compound	system	functional	result
gaseous Zr(NH2)3	name: triamidozirconium	ωB97X-D3(BJ)	Zr–N distance (center to ligand) 2.047 Å; N–Zr–N angle 120 degrees
intermediate in the aqueous cleavage of the Zr-N bond of Zr(OH)3-NHZr(OH)3 (a cluster model of the oxidised surface of a nitride of Zr) by HF with H3O⁺	3 further explicit waters, etchant at 1 mol/L, its parts already together, a path on which the metal first binds the new group; at this point: with the bond whole and a new group other than water on the metal	B3LYP-D4/C-PCM	distance between the central Zr and the leaving N 2.331 Å; length of the new Zr-F bond 1.991 Å; angle of the new bond relative to the bond to the leaving group 85 degrees
gaseous Zr(NH2)(OMe)3	-	PBE0-D3(BJ)	Zr-N bond length (central atom to ligand) 2.052 Å; Zr-O bond length (central atom to ligand) 1.924 Å; IAO net atomic charge on the central zirconium atom 1.59 e; net Bader charge on the Zr center 2.61 e
first transition state in the aqueous cleavage of the Zr-N bond of Zr(OH)3-NH2 (a cluster model of the oxidised surface of a nitride of Zr) by HF with H3O⁺	3 further explicit waters, etchant at 1 mol/L, its parts already together, a path on which the metal first binds the new group; at this point: Zr-F forms	B3LYP-D4/C-PCM	distance between the central Zr and the leaving N 2.311 Å; magnitude of the imaginary wavenumber 105 cm-1; forming Zr–F bond distance 2.961 Å; attack angle relative to the bond to the leaving group 65 degrees
gaseous Zr(NMe2)3(OSiH3)	-	PBE0-D3(BJ)	Zr-N bond length (central atom to ligand) 2.035 Å; Zr-O bond length (central atom to ligand) 1.986 Å; IAO net atomic charge on the central zirconium atom 1.45 e; net Bader charge on the Zr center 2.45 e
reactant complex of the gas-phase reaction Zr(N(CH3)2)4 + SiH3OH → Zr(N(CH3)2)3(OSiH3) + HN(CH3)2	singlet; second reactant: a molecular model of a lone silanol, in its smallest model; surface modeled: silica	ωB97X-D3(BJ)	scissile Zr–N bond distance 2.24 Å; zirconium-nitrogen bond order from Mayer analysis for the bond that the reaction breaks 0.50; scissile H–O bond distance 0.96 Å; hydrogen-oxygen bond order from Mayer analysis for the bond that the reaction breaks 0.93; d(Zr–O) for the bond formed by the reaction 2.29 Å; Zr–O Mayer BO (bond made in the reaction) 0.32
gaseous Zr(NMe2)3	-	PBE0-D3(BJ)	Zr-N bond length (central atom to ligand) 2.038 Å; IAO net atomic charge on the central zirconium atom 0.97 e; net Bader charge on the Zr center 1.82 e